compound, space group, theory, result
HfZr3CN3, Pm-3m, PET-OMAD-S (machine-learned potential), shear modulus (Hill average) 146.4 GPa; Young's modulus (Hill average) 363.9 GPa; elastic constant C11 518.4 GPa; elastic constant C12 94.64 GPa; elastic constant C44 113.8 GPa; Poisson's ratio (Hill average) 0.243
Hg₄SSe₂Te, No. 160, GGA-PBEsol, shear modulus (Hill average) 13.91 GPa; Young's modulus (Hill average) 38.16 GPa; elastic constant C11 72.85 GPa; elastic constant C12 39.64 GPa; elastic constant C13 35.28 GPa; elastic constant C33 80.85 GPa
BeCd₂Se₃, No. 156, PET-OMat-S (machine-learned potential), shear modulus (Hill average) 17.80 GPa; Young's modulus (Hill average) 47.76 GPa; elastic constant C11 68.47 GPa; elastic constant C12 36.48 GPa; elastic constant C13 36.46 GPa; elastic constant C33 103.7 GPa
KNa₃Cu₂As₂, No. 6, PET-OMat-S (machine-learned potential), shear modulus (Hill average) 13.88 GPa; Young's modulus (Hill average) 35.62 GPa; highest zone-centre vibration of the computed cell 278.3 cm⁻¹; energy of mixing from Na2CuAs and K2CuAs in the Cmcm structure 21.41 meV/atom; Poisson's ratio (Hill average) 0.283; longitudinal speed of sound in a polycrystal 3.650 km/s
Zr₄CN, No. 65, PET-OMAD-S (machine-learned potential), shear modulus (Hill average) 72.31 GPa; Young's modulus (Hill average) 188.7 GPa; Poisson's ratio (Hill average) 0.305; longitudinal speed of sound in a polycrystal 6.193 km/s; transverse speed of sound in a polycrystal 3.281 km/s; elastic Debye temperature 432.3 K
ZnCd2Al3Bi3S3, Cm, GGA-PBEsol, shear modulus (Hill average) 20.07 GPa; Young's modulus (Hill average) 52.90 GPa; Poisson's ratio (Hill average) 0.318; longitudinal speed of sound in a polycrystal 3.675 km/s; transverse speed of sound in a polycrystal 1.898 km/s; elastic Debye temperature 210.4 K
MgGaAlS3Te, P1, GGA-PBEsol, shear modulus (Hill average) 19.17 GPa; Young's modulus (Hill average) 49.27 GPa; highest zone-centre vibration of the computed cell 430.5 cm⁻¹; Poisson's ratio (Hill average) 0.285; longitudinal speed of sound in a polycrystal 4.340 km/s; transverse speed of sound in a polycrystal 2.380 km/s
LiZnP, No. 186, PET-OMat-S (machine-learned potential), shear modulus (Hill average) 41.04 GPa; Young's modulus (Hill average) 99.36 GPa; elastic constant C11 123.5 GPa; elastic constant C12 51.04 GPa; elastic constant C13 16.04 GPa; elastic constant C33 108.8 GPa
Zr₄CuPd₃Al₄, No. 10, SevenNet-l3i5 (machine-learned potential), shear modulus (Hill average) 51.87 GPa; Young's modulus (Hill average) 137.3 GPa; highest zone-centre vibration of the computed cell 429.4 cm⁻¹; energy of mixing from ZrCuAl and ZrPdAl in the Imma structure -4.568 meV/atom; Poisson's ratio (Hill average) 0.324; longitudinal speed of sound in a polycrystal 5.377 km/s
HfRuCoGa, No. 216, HSE, shear modulus (Hill average) 121.2 GPa; Young's modulus (Hill average) 304.4 GPa; elastic constant C11 360.1 GPa; elastic constant C12 132.0 GPa; elastic constant C44 126.1 GPa; Poisson's ratio (Hill average) 0.256
NbV₂MoB₄, No. 38, PET-MAD-S 1.6 (machine-learned potential), shear modulus (Hill average) 191.5 GPa; Young's modulus (Hill average) 452.7 GPa; Poisson's ratio (Hill average) 0.182; longitudinal speed of sound in a polycrystal 8.416 km/s; transverse speed of sound in a polycrystal 5.249 km/s; elastic Debye temperature 800.0 K
Sn2Hg4Se5Te, P3m1, PET-OMAD-S (machine-learned potential), shear modulus (Hill average) 5.03 GPa; Young's modulus (Hill average) 14.28 GPa; elastic constant C11 60.60 GPa; elastic constant C12 56.65 GPa; elastic constant C13 27.01 GPa; elastic constant C33 20.67 GPa
MnNi₅, No. 65, MACE-MPA-0 (machine-learned potential), shear modulus (Hill average) 91.11 GPa; Young's modulus (Hill average) 234.5 GPa; Poisson's ratio (Hill average) 0.287; longitudinal speed of sound in a polycrystal 5.969 km/s; transverse speed of sound in a polycrystal 3.262 km/s; elastic Debye temperature 483.2 K
SiBiTe3, R-3, PET-OMat-S+D3(BJ) (machine-learned potential), shear modulus (Hill average) 13.64 GPa; Young's modulus (Hill average) 34.72 GPa; elastic constant C11 59.38 GPa; elastic constant C12 18.69 GPa; elastic constant C13 16.67 GPa; elastic constant C33 25.95 GPa
Si₄GeSn₃, No. 35, HSE, shear modulus (Hill average) 45.45 GPa; Young's modulus (Hill average) 111.7 GPa; Poisson's ratio (Hill average) 0.229; Vickers hardness (empirical estimate) 6.862 GPa; longitudinal speed of sound in a polycrystal 5.413 km/s; transverse speed of sound in a polycrystal 3.209 km/s
Zn₂SeTe, No. 156, Stillinger-Weber (force field), shear modulus (Hill average) 32.74 GPa; Young's modulus (Hill average) 86.19 GPa; elastic constant C11 132.4 GPa; elastic constant C12 63.30 GPa; elastic constant C13 49.13 GPa; elastic constant C33 118.8 GPa